We ran r2SCAN+rVV10 on Si(100)-(2×1) slab, one OH plus one H per dimer, every OH on the same row side, after F substitution of 1.7 OH per square nanometre (surface area of 1.18 nm² per cell) (remark: this method missed its lab check on level shifts) and found that its shift of the vacuum level from the unmodified surface (against the potential deep in the slab) is 0.49 eV.
When hydroxylated monoclinic HfO2(-111) with 2.3 terminal and 2.3 bridging OH per nm², after adsorption of 6.1 HCl per nm² (surface area of 1.31 nm² per cell) is calculated with HSE06//r2SCAN+rVV10, the shift of the vacuum level from the unmodified surface (against the potential deep in the slab) is 1.34 eV.